First-principles data

| crystal | symmetry | case | method | remark | result |
|---|---|---|---|---|---|
| TaFe2Al | No. 123 | Ta(Al)^0 center, periodic cell with 32 atoms | B1WC | doubtful: the moment doesn't fit the electron count, so bands are partly filled on this k-mesh | total spin moment per cell 1.75 Bohr magnetons; largest single-site spin moment (m_max) 0.270 Bohr magnetons |
| Ti2ZrMoTe8 | - | neutral Ti vacancy in a sheet, 24-atom cell | PBEsol | not the ground state; doubtful | total spin moment per cell 0.000 Bohr magnetons |
| BaCo2F6 | No. 162 | Fe(Co) center, 1/6 substitution | r2SCAN | - | total spin moment per cell 19 Bohr magnetons; largest single-site spin moment (m_max) 3.593 Bohr magnetons |
| Mg3MnN3 | P3 | neutral Mg-on-Mn antisite, 42-atom cell | r2SCAN | doubtful: the moment doesn't fit the electron count, so bands are partly filled on this k-mesh | total spin moment per cell 2.334 Bohr magnetons; largest single-site spin moment (m_max) 2.002 Bohr magnetons |
| magnesium chromite | No. 141 | Ni(Cr) center, 1/8 substitution | PBEsol | doubtful: the moment doesn't fit the electron count, so bands are partly filled on this k-mesh | total spin moment per cell 1.37 Bohr magnetons; largest single-site spin moment (m_max) 2.677 Bohr magnetons |
| SnGe3O8 | C2 | Bi substituting for Ge (site 2 of 2), 1 in 6 | r2SCAN | - | total spin moment per cell 1 Bohr magnetons; largest single-site spin moment (m_max) 0.293 Bohr magnetons |
| lithium niobite (LiNbO2) | - | Na(Nb) center, 1/8 substitution | LDA | - | total spin moment per cell 0.000 Bohr magnetons; largest single-site spin moment (m_max) 0.000 Bohr magnetons |
| InGa5AlAs7 | No. 160 | v(As)^0 center (site 4 of 7), periodic cell with 42 atoms | AM05 | doubtful | total spin moment per cell 0.111 Bohr magnetons; largest single-site spin moment (m_max) 0.016 Bohr magnetons |
| NbW3S4Te4 | No. 6 | Fe(W) center (next to 1 S), 1/6 substitution | HISS | - | total spin moment per cell 2 Bohr magnetons; largest single-site spin moment (m_max) 3.193 Bohr magnetons |
| NiPbF6 | R-3 | Sn substituting for Pb, 1 in 4 | r2SCAN+rVV10 | - | total spin moment per cell 8 Bohr magnetons; largest single-site spin moment (m_max) 1.750 Bohr magnetons |
| Sr2AlNbO6 | Fm-3m | Ni substituting for Al, 1 in 4 | r2SCAN | doubtful | total spin moment per cell 1 Bohr magnetons; largest single-site spin moment (m_max) 1.026 Bohr magnetons |
| rock salt strontium monoxide | - | Ta(Sr) center, 1/16 substitution | PBEsol+SOC | doubtful | total spin moment per cell 0.384 Bohr magnetons; largest single-site spin moment (m_max) 0.117 Bohr magnetons; maximum on-site orbital magnetic moment (absolute value) 0.010 Bohr magnetons |